First-principles data

We ran DFT (r2SCAN) on Li5AgS4 (space group #12) and found that its ⟨dNN⟩ (S site, 6-fold coordination) is 2.444 Å.